Calculated properties

tantalum niobium molybdenum phosphide (Ta2Nb2MoP5) [P-6m2, No. 187], ordering with P-6m2 symmetry, 13% of pairs unlike | PBEsol | atomic volume: 15.3 Å³ per atom
InB3NP3 [Pm, No. 6], at a pressure of 6 GPa | r2SCAN | atomic volume: 12.7 Å³ per atom
Cd2HgS3 [Cc] | r2SCAN | atomic volume: 25.7 Å³ per atom
Cr3Nb7 [C2/m] | PBEsol | atomic volume: 15.6 Å³ per atom